Simulation summary

* BaCaHf2O6 (Amm2): r2SCAN (remark: doubtful: two programs disagree under PBEsol) hole effective mass (harmonic mean over directions) 1.804 m0
* Pb2Cd3S4Se (Imm2), (001)-plane biaxial strain: +1.5%, cell clamped out of plane: PBEsol hole effective mass (harmonic mean over directions) 0.951 m0, energy relative to the unstrained structure 3.290 meV per atom, mean in-plane stress σ_∥ (positive = tensile) 1.353 GPa
* β-GaSe (P63/mmc), at 1 GPa: r2SCAN+D3(BJ) hole effective mass (harmonic mean over directions) 0.261 m0 [expt.: GaSe (hexagonal, P63/mmc) at ambient pressure: hole mass 0.8 m_e (in the basal plane)]
* CdZnSn2O6 (R3), under uniaxial strain of +2.25% in the [0001] direction, other dimensions fixed: PBEsol hole effective mass (harmonic mean over directions) 2.446 m0, energy relative to the unstrained structure 3.131 meV per atom, uniaxial normal stress (compression negative) 3.933 GPa
* GaAlO3 (R3c): PBE hole effective mass (harmonic mean over directions) 1.528 m0
* Cs2NaYCl6 (Fm-3m): PBEsol (remark: doubtful) hole effective mass (harmonic mean over directions) 1.754 m0
* alpha-iron sesquioxide (R-3c): TPSS (remark: doubtful: the run may have ended in a false, metastable or unconverged electronic or spin state) hole effective mass (harmonic mean over directions) 1.400 m0, maximum site-projected spin moment 3.617 μB [expt.: ordered moment 5 μB (α, corundum, for Fe)]
* In2GeHfO7 (Cm): PBE (remark: doubtful) hole effective mass (harmonic mean over directions) 2.200 m0
* ZrSeS (P3m1): vdW-DF2 hole effective mass (harmonic mean over directions) 0.358 m0
* Zn4GeSiO8 (I-4), +3.6% shear strain between [001] and [100]: LDA (remark: doubtful) hole effective mass (harmonic mean over directions) 3.500 m0
* TaMo2ReS8 (Pmm2), +2% (010) biaxial strain: LDA hole effective mass (harmonic mean over directions) 0.629 m0
* CdZnTe2 (P-4m2), +0.8% uniaxial strain along [001]: PBE hole effective mass (harmonic mean over directions) 0.149 m0, energy relative to the unstrained structure 0.154 meV per atom, uniaxial normal stress (compression negative) 0.249 GPa
* ZrHf2S4Se2 (P3m1): PBE+D3(BJ) hole effective mass (harmonic mean over directions) 0.305 m0
* BiGe2SbTe5 (P3m1): rev-vdW-DF2 hole effective mass (harmonic mean over directions) 0.057 m0
* ScInN2 (P4/mmm): r2SCAN (remark: doubtful) hole effective mass (harmonic mean over directions) 0.537 m0
* YSc3Al2N6 (C2), -2% (001) biaxial strain: PBEsol hole effective mass (harmonic mean over directions) 0.414 m0
* ScTaCl8 (P2): PBE (remark: doubtful) hole effective mass (harmonic mean over directions) 2.136 m0
* Y2Sc2Al3N7 (R-3m): LDA (remark: doubtful: the gap is so narrow that the bands may be inverted) hole effective mass (harmonic mean over directions) 0.407 m0
* Te2Nb2O9 (Fdd2): r2SCAN hole effective mass (harmonic mean over directions) 1.382 m0
* BaCd2P2 (P-3m1), +0.5% (11-20) biaxial strain: PBEsol hole effective mass (harmonic mean over directions) 0.141 m0
* NaNbN2 (R-3m), +1% (0001) biaxial strain: r2SCAN (remark: doubtful) hole effective mass (harmonic mean over directions) 0.336 m0
* LuY2O4Cl (P4/mmm), under 6 GPa pressure: PBE (remark: doubtful) hole effective mass (harmonic mean over directions) 1.133 m0
* Mg2SnGeO6 (R3): PBEsol (remark: doubtful) hole effective mass (harmonic mean over directions) 1.918 m0
* AgTaO3 (silver tantalate) (Pm-3m), -2% (001) biaxial strain: PBE (remark: doubtful) hole effective mass (harmonic mean over directions) 0.868 m0